Simulation summary

## In9 Ir4 Sc11 (Cmmm)
r2SCAN results
D(EF): 0.45 per eV per atom

## Te3 Ti1 (P2_1/m)
r²SCAN+rVV10 results
D(EF): 0.34 per eV per atom

## Ni3AuC (Pm-3m)
r2SCAN results
D(EF): 0.50 per eV per atom

## In5 Ni1 Y3 (P-62m)
r2SCAN results
D(EF): 0.29 per eV per atom

## Au2 Rh1 Zn8 (C2/m)
r2SCAN results
D(EF): 0.30 per eV per atom

## La3YSe4 (Cmmm)
r²SCAN+rVV10 results
D(EF): 0.57 per eV per atom

## Mn1 Mo2 V6 (C2/m)
r2SCAN results
D(EF): 0.89 per eV per atom

## Fe3 Mn1 Mo2 (P6_3/mmc)
r2SCAN results
D(EF): 0.81 per eV per atom

## Ba2 Bi2 In2 Sb1 (C2/m)
r²SCAN+rVV10 results
D(EF): 0.29 per eV per atom

## Co3Sn5Ge (C2/m)
r2SCAN results
D(EF): 0.25 per eV per atom

## Y4GeBiTe2 (P2/m)
r²SCAN+rVV10 results
D(EF): 0.26 per eV per atom

## Ge1 P1 (P-3m1)
r²SCAN+rVV10 results
D(EF): 0.025 per eV per atom